Simulation summary

Crystal, Space group, System, experiment, Method, Remark, Result
Na-In co-doped wurtzite ZnO with 16.7% Na and 16.7% In on the cation sites, -, "stress-free, one quasi-random Zn32Na8In8O48 cell", -, r²SCAN, not checked against measurements, unit-cell parameter a 3.356 Å; cell length c 5.289 Å
"La- and P-codoped o-Hf0.5Zr0.5O2 (Pca2₁), La at 3.12% and P at 3.12% of the cation sublattice", -, "stress-free, one quasi-random Hf15Zr15LaPO64 cell", -, PBEsol, not checked against measurements, unit-cell parameter a 5.263 Å; unit-cell edge b 5.048 Å; cell length c 5.094 Å
perovskite CaTiO3 with 1 Zn for Ti and 2 Ta for Ti in 8 formula units, -, "lowest arrangement found, stress-free, space group P1, pseudocubic axes a ≤ b ≤ c", -, LDA, not checked against measurements, cell parameter a 3.788 Å; cell parameter along the b axis 3.806 Å; unit-cell dimension c 3.819 Å; V/Z 55.04 Å^3; avg. ∠M–X–M (X = anion linking MX₆ octahedra) 150.9 degrees; maximum lattice angle deviation from 90° 1.6 degrees
zincblende Zn0.67Mg0.33O with 4.17% Ga and 2.08% charge-compensating vacancies on the cation sublattice, -, "stress-free, one quasi-random Zn29Mg16Ga2O48 cell", -, r²SCAN, not checked against measurements, unit-cell parameter a 4.555 Å
zinc blende AlN with Li on 2.08% of the cation sites and Hf on 4.17% of the cation sites, -, "stress-free, one quasi-random Al45Hf2LiN48 cell", -, r²SCAN, not checked against measurements, unit-cell parameter a 4.399 Å
BAs (boron arsenide), F-43m, under a constant hydrostatic pressure of 4 GPa, "BAs (cubic, F-43m) at ambient pressure: a = 4.777 Å (298 K)", RPBE, -, a-axis lattice constant 4.791 Å
"(Be, Ti)-codoped GaN in the rocksalt structure (8.33% and 8.33% of cation sites, respectively)", -, "stress-free, one quasi-random Ga40Be4Ti4N48 cell", -, PBEsol, not checked against measurements, unit-cell parameter a 4.216 Å
"Sr-Hf codoped zincblende GaN with 4.17% and 4.17% of the cations replaced, respectively", -, "stress-free, one quasi-random Ga44Sr2Hf2N48 cell", -, r²SCAN+rVV10, not checked against measurements, unit-cell parameter a 4.550 Å
layered hexagonal (held flat) Al0.67Sc0.33N with Ca on 4.17% of the cation sites and Ti on 4.17% of the cation sites, -, "stress-free, one quasi-random Al28Sc16Ti2Ca2N48 cell", -, r²SCAN, not checked against measurements, unit-cell parameter a 3.477 Å; cell length c 4.309 Å
perovskite BaTiO3/BaZrO3 (111) superlattice, -, "3 and 1 cation planes in turn, stress-free, space group P1, pseudocubic axes a ≤ b ≤ c", -, PBEsol, not checked against measurements; functionals give different space groups, cell parameter a 4.023 Å; cell parameter along the b axis 4.027 Å; unit-cell dimension c 4.041 Å; V/Z 65.49 Å^3; avg. ∠M–X–M (X = anion linking MX₆ octahedra) 175.0 degrees; maximum lattice angle deviation from 90° 0.1 degrees
"perovskite SrZrO3:Mg,Nb (1 Mg_Zr + 2 Nb_Zr per 8 f.u.)", -, "lowest arrangement found, stress-free, space group P-1, pseudocubic axes a ≤ b ≤ c", -, r²SCAN+rVV10, not checked against measurements, cell parameter a 4.055 Å; cell parameter along the b axis 4.058 Å; unit-cell dimension c 4.064 Å; V/Z 66.87 Å^3; avg. ∠M–X–M (X = anion linking MX₆ octahedra) 158.6 degrees; maximum lattice angle deviation from 90° 0.1 degrees
"GaN with dual cation substitution by Be (16.7%) and Hf (16.7%) in the layered-hexagonal (h-BN-type) phase, layers held planar", -, "stress-free, one quasi-random Ga32Be8Hf8N48 cell", -, PBEsol, not checked against measurements, unit-cell parameter a 3.303 Å; cell length c 4.726 Å
Ce-doped polar orthorhombic HfO2 (Pca2₁) with Ce on 12.5% of cation sites, -, "(001) film at -2% biaxial strain, one quasi-random Hf28Ce4O64 cell", -, LDA, not checked against measurements, unit-cell parameter a 5.114 Å; unit-cell edge b 4.932 Å; cell length c 5.138 Å
"h-BN-like ZnS with 8.33% Cd substitution on the cation sublattice, layers constrained to be planar", -, "stress-free, one quasi-random Zn44Cd4S48 cell", -, r²SCAN, not checked against measurements, unit-cell parameter a 3.969 Å; cell length c 5.968 Å
"h-BN-like AlN with 6.25% Si and 2.08% compensating vacancies on the cation sublattice, constrained to be planar", -, "clamped to the wurtzite phase's (0001) plane at -3% biaxial strain, one quasi-random Al44Si3N48 cell", -, r²SCAN+rVV10, not checked against measurements, unit-cell parameter a 3.002 Å; cell length c 4.678 Å
"BaZrO3 (perovskite, 8 f.u. cell, 1 Sc in place of Zr, 1 F in place of O)", -, "lowest arrangement found, stress-free, space group Pm, pseudocubic axes a ≤ b ≤ c", -, PBEsol, not checked against measurements; its symmetry isn't settled, cell parameter a 4.162 Å; cell parameter along the b axis 4.179 Å; unit-cell dimension c 4.183 Å; V/Z 72.75 Å^3; avg. ∠M–X–M (X = anion linking MX₆ octahedra) 171.7 degrees
layered hexagonal (held flat) GaN with Ca on 25% of the cation sites and Nb on 12.5% of the cation sites, -, "stress-free, one quasi-random Ga30Ca12Nb6N48 cell", -, LDA, not checked against measurements, unit-cell parameter a 3.514 Å; cell length c 4.547 Å
In-doped rutile TiO2 with 1 In replacing Ti and 1 interstitial H per 16 formula units, -, "lowest arrangement found, stress-free, space group P1, the ideal rutile cell's axes a ≤ b", -, LDA, not checked against measurements; the rutile cell can't hold a distortion that may lower it, cell parameter a 4.530 Å; cell parameter along the b axis 4.628 Å; unit-cell dimension c 2.943 Å; V/Z 30.85 Å^3; maximum lattice angle deviation from 90° 0.5 degrees
polar orthorhombic (Pca21) Hf0.5Zr0.5O2 with K on 6.25% of the cation sites and compensating vacancies on 4.69% of the O sites, -, "stress-free, one quasi-random Hf15Zr15K2O61 cell", -, r²SCAN+rVV10, not checked against measurements; a more distorted form of the stress-free polar phase is lower, unit-cell parameter a 5.269 Å; unit-cell edge b 5.027 Å; cell length c 5.118 Å
"AlN with dual cation substitution by Mg (16.7%) and Sn (16.7%) in the layered-hexagonal (h-BN-type) phase, layers held planar", -, "stress-free, one quasi-random Al32Mg8Sn8N48 cell", -, r²SCAN+rVV10, not checked against measurements, unit-cell parameter a 3.396 Å; cell length c 4.324 Å
"Be-Ge codoped zincblende AlN with 25% and 25% of the cations replaced, respectively", -, "stress-free, one quasi-random Al24Be12Ge12N48 cell", -, r²SCAN, not checked against measurements, unit-cell parameter a 4.297 Å
rock-salt phase of Al0.75Sc0.25N containing 8.33 at.% Be (cation basis) and 8.33 at.% O (anion basis), -, "stress-free, one quasi-random Al32Sc12Be4N44O4 cell", -, r²SCAN+rVV10, not checked against measurements, unit-cell parameter a 4.165 Å
rock salt AlN with Sr on 8.33% of the cation sites and Sn on 8.33% of the cation sites, -, "stress-free, one quasi-random Al40Sr4Sn4N48 cell", -, r²SCAN, not checked against measurements, unit-cell parameter a 4.245 Å
(110) MgO/ZnO superlattice in the rock-salt structure, -, "2 and 1 cation planes in turn, stress-free, space group Immm, pseudocubic axes a ≤ b", -, LDA, not checked against measurements, cell parameter a 4.182 Å; cell parameter along the b axis 4.182 Å; unit-cell dimension c 4.178 Å; V/Z 18.26 Å^3; maximum lattice angle deviation from 90° 0.2 degrees
"ZnO with dual cation substitution by Li (8.33%) and Sc (8.33%) in the layered-hexagonal (h-BN-type) phase, layers held planar", -, "stress-free, one quasi-random Zn40Li4Sc4O48 cell", -, r²SCAN, not checked against measurements, unit-cell parameter a 3.430 Å; cell length c 4.468 Å
"Mg-Ge codoped zincblende AlN with 8.33% and 8.33% of the cations replaced, respectively", -, "stress-free, one quasi-random Al40Mg4Ge4N48 cell", -, LDA, not checked against measurements, unit-cell parameter a 4.371 Å
planar-constrained layered-hexagonal GaN:As (As on 4.17% of anion sites), -, "stress-free, Ga48N46As2 cell", -, r²SCAN+rVV10, not checked against measurements, unit-cell parameter a 3.323 Å; cell length c 4.852 Å
rocksalt-structured Zn0.67Mg0.33O with substitutional In (4.17% of cation sites) and charge-compensating cation vacancies (2.08% of cation sites), -, "stress-free, one quasi-random Zn29Mg16In2O48 cell", -, r²SCAN, not checked against measurements, unit-cell parameter a 4.264 Å
zinc blende AlN with Mg on 12.5% of the cation sites and Ge on 12.5% of the cation sites, -, "stress-free, one quasi-random Al36Mg6Ge6N48 cell", -, PBEsol, not checked against measurements, unit-cell parameter a 4.422 Å
"La- and Ta-codoped o-Hf0.5Zr0.5O2 (Pca2₁), La at 6.25% and Ta at 6.25% of the cation sublattice", -, "(001) film at +2% biaxial strain, one quasi-random Hf14Zr14La2Ta2O64 cell", -, LDA, not checked against measurements, unit-cell parameter a 5.320 Å; unit-cell edge b 5.135 Å; cell length c 4.982 Å
perovskite CaTiO3 with 2 In for Ti and 1 O vacancy in 8 formula units, -, "lowest arrangement found, stress-free, space group P1, pseudocubic axes a ≤ b ≤ c", -, PBEsol, not checked against measurements, cell parameter a 3.837 Å; cell parameter along the b axis 3.872 Å; unit-cell dimension c 3.885 Å; V/Z 57.71 Å^3; avg. ∠M–X–M (X = anion linking MX₆ octahedra) 149.8 degrees; maximum lattice angle deviation from 90° 1.4 degrees
AlN constrained to the flat-layered hexagonal structure and containing 12.5% Mg on a cation basis plus compensating V_N on 4.17% of the N sublattice, -, "stress-free, one quasi-random Al42Mg6N46 cell", -, LDA, not checked against measurements, unit-cell parameter a 3.317 Å; cell length c 4.120 Å